{"formula": "Ba₃Rh₂O₉", "sg": "No. 167", "xc": "r²SCAN and HSE06", "strongest infrared line [cm-1]": 662, "strongest infrared line's intensity [km/mol]": 2781, "total infrared intensity [km/mol]": 8392, "highest polar longitudinal frequency [cm-1]": 727}
{"formula": "LaGaOS2", "sg": "Pbcm", "case": "holes", "xc": "r²SCAN+SOC", "Seebeck coefficient at 300 K (doping 1e+18 per cm³) [μV/K]": 625, "Seebeck coefficient at 300 K (doping 1e+19 per cm³) [μV/K]": 426, "Seebeck coefficient at 300 K (doping 1e+20 per cm³) [μV/K]": 228, "Seebeck coefficient at 300 K (doping 1e+21 per cm³) [μV/K]": 49}
{"formula": "Pt₂Sc₂O₇", "sg": "No. 227", "case": "at a temperature of 600 K", "xc": "r2SCAN", "cubic forces at classical thermal displacements percent of harmonic": 17, "four phonon percent of heat carrying phonons scattering": 9, "tunnelling percent of conductivity": 9}
{"formula": "ordered Cd₀.₅Zn₀.₅GeP₂", "sg": "No. 82", "xc": "r2SCAN", "energy above hull [meV/atom]": 12, "cohesive energy [eV/atom]": 3.20, "density [g/cm³]": 4.38}
{"formula": "BaMnIrO₆", "sg": "No. 149", "xc": "r²SCAN+U", "rms displacement along one axis at 298 K (Ba) [Å]": 0.096, "rms displacement along one axis at 298 K (Mn) [Å]": 0.073, "rms displacement along one axis at 298 K (Ir) [Å]": 0.069, "rms displacement along one axis at 298 K (O) [Å]": 0.095}
{"formula": "AgGa₅Se₄S₄", "sg": "No. 111", "case": "electrons", "xc": "r²SCAN+SOC", "remark": "The undoped crystal's own electrons and holes change the coefficient by 10 μV/K or more up to 10¹⁸ per cm³ at 900 K, and the second set's often at heavier doping and lower temperature too. Those values hang on the gap, and on giving electrons and holes the same relaxation time. r2SCAN usually makes a gap too narrow. HSE06 gives these bands a gap of 1.49 eV", "highest power factor over relaxation time (with a coefficient of at least 100 microvolt per K, 300 K) [×10¹⁰ W/(m K² s)]": 1.8, "highest power factor over relaxation time (with a coefficient of at least 100 microvolt per K, 600 K) [×10¹⁰ W/(m K² s)]": 12, "highest power factor over relaxation time (with a coefficient of at least 100 microvolt per K, 900 K) [×10¹⁰ W/(m K² s)]": 30}
{"formula": "ordered Mg₀.₅Zn₀.₅SiP₂", "sg": "No. 82", "case": "holes", "xc": "HSE06+SOC", "Seebeck coefficient at 600 K (doping 1e+18 per cm³) [μV/K]": 649, "Seebeck coefficient at 600 K (doping 1e+19 per cm³) [μV/K]": 453, "Seebeck coefficient at 600 K (doping 1e+20 per cm³) [μV/K]": 272, "Seebeck coefficient at 600 K (doping 1e+21 per cm³) [μV/K]": 129}
{"formula": "ordered In₀.₁₂₅Ga₀.₈₇₅N", "sg": "No. 8", "xc": "r2SCAN", "Frohlich coupling (hole)": 1.2, "Frohlich coupling (electron)": 0.40}